Formula & Space group & Functional & Remark & Hole mass (harmonic mean over directions) [m_e] \\
\hline
Cs$_2$MgZnP$_2$ & P$\bar{4}$m2 & r2SCAN meta-GGA & doubtful & 0.439 \\